Q: What does transition-state theory on RPBE//r2SCAN+rVV10 give for the etch step (*O)2(*S)SiF + CH3F(g) → (*O)2SiF2 + *S(CH3) (CH3F breaking the Si-S back bond; S in place of one of the site's O neighbours) on α-cristobalite SiO2(101) with 4.9 single silanols per nm² (1.63 nm² cell) (remark: r2SCAN+rVV10 missed its lab check on barriers)?
A: The log10 of the rate of passage through the TS in s⁻¹ per free site from the gas-phase reactant at 1 Torr and 25 °C is -28.8, the log10 of the rate of passage through the TS in s⁻¹ per free site from the gas-phase reactant at 1 Torr and 250 °C is -15.7 and the log10 of the rate of passage through the TS in s⁻¹ per free site from the gas-phase reactant at 1 Torr and 600 °C is -8.6.

Task: estimate the transition-state theory on HSE06-D3(BJ)//r2SCAN+rVV10 result for the etch step (*Si)2SiCl2 + F2(g) → (*Si)SiCl2F + *SiF (F2 breaking the Si-Si back bond; once the site has reacted with 1 Cl2) on Si(111) with one Cl bonded to every outermost Si atom (1.15 nm² cell) (remark: r2SCAN+rVV10 missed its lab check on barriers; a lower path may exist; a structure isn't fully relaxed; an adsorbed atom starts beneath the surface; includes the strain of a crowded layer).
Answer: lg(r/s⁻¹) per free surface site at 25 °C, starting from the gas at a pressure of 1 Torr -9.9, lg(r/s⁻¹) per free surface site at 250 °C, starting from the gas at a pressure of 1 Torr -4.1 and lg(r/s⁻¹) per free surface site at 600 °C, starting from the gas at a pressure of 1 Torr -0.9

Q: What does transition-state theory on HSE06-D3(BJ)//r2SCAN+rVV10 with a ωB97M-V cluster correction give for the reaction Si-H* + WF6 → Si-WF5* + HF (ligand exchange on a hydrogen-ended surface) on H-terminated Si0.5Ge0.5(100)-(2×1) with one H per dimer atom (1.22 nm² cell) (remark: not checked against measurements; a higher saddle may lie on the way; one random arrangement of the alloy)?
A: The log rate (base 10, s⁻¹ per free site) with the gas at 1 Torr as the initial state, at 100 °C is -20.2, the log rate (base 10, s⁻¹ per free site) with the gas at 1 Torr as the initial state, at 200 °C is -15.6, the log rate (base 10, s⁻¹ per free site) with the gas at 1 Torr as the initial state, at 300 °C is -12.6, the log rate (base 10, s⁻¹ per free site) with the gas at 1 Torr as the initial state, at 400 °C is -10.4, the log₁₀ of the first-order rate constant for reaction from the adsorbed state, in s⁻¹, at 100 °C is -14.1 and the log₁₀ of the first-order rate constant for reaction from the adsorbed state, in s⁻¹, at 200 °C is -8.6.

Q: What does transition-state theory on r2SCAN+rVV10 give for the reaction Si2H6(g) → Si2H5* + H* (dissociative adsorption) at the two atoms of one dimer (bare Si and bare Si) on clean Si0.25Ge0.75(001)-(2×1) with ain-plane = a_Si (ε = −3.0%) (2.36 nm² cell) (remark: this method missed its lab check on barriers; one random arrangement of the alloy)?
A: The log rate (base 10, s⁻¹ per free site) with the gas at 1 Torr as the initial state, at 300 °C is 4.1, the log rate (base 10, s⁻¹ per free site) with the gas at 1 Torr as the initial state, at 400 °C is 3.7, the log rate (base 10, s⁻¹ per free site) with the gas at 1 Torr as the initial state, at 500 °C is 3.4, the log₁₀ of the first-order rate constant for reaction from the adsorbed state, in s⁻¹, at 300 °C is 9.6, the log₁₀ of the first-order rate constant for reaction from the adsorbed state, in s⁻¹, at 400 °C is 10.0 and the log₁₀ of the first-order rate constant for reaction from the adsorbed state, in s⁻¹, at 500 °C is 10.2.